Br7F3Nb2 [C2], gap: G0W0; the Bethe-Salpeter equation (on r2SCAN's bands, from G0W0's gap); calculated excitation energy of the lowest bright exciton (using the G0W0 quasiparticle gap): 2.48 eV
AlH5K2Na [C2], gap: G0W0; the Bethe-Salpeter equation (on r2SCAN's bands, from G0W0's gap); calculated excitation energy of the lowest bright exciton (using the G0W0 quasiparticle gap): 0.98 eV